Within r2SCAN, an O atom (bonded to 1 In and 2 Ga; 3.01 Å from the defect) at an O vacancy (charge +2; the missing O was bonded to 1 In and 2 Zn; nearest metals In at 2.3 Å, Zn at 2.5 Å, Zn at 2.8 Å, Ga at 3.2 Å and Ga at 3.4 Å) in amorphous InGaZnO$_4$ with a low mass density of 4.75 g cm⁻³ (remark: not checked against measurements; a learned potential made the glass; without the cell's charged background, about 0.2 eV higher per unit of positive charge; with the core hole its sign may differ) is found to have an O 1s binding energy shift in the initial-state approximation, relative to the O mean in the pristine film of 0.02 eV and an initial-state ΔBE(O 1s) vs. the same atom without the defect of 0.19 eV.